First-principles data

We ran GGA-PBEsol on Co3 Ge1 Ni1 Si3 [Amm2] (remark: doubtful: the cell and its end members may not have kept one structure) and found that its mixing energy relative to Ni₄GeSi₃ and Co₄GeSi₃ in the Amm2 structure is -11.72 meV/atom.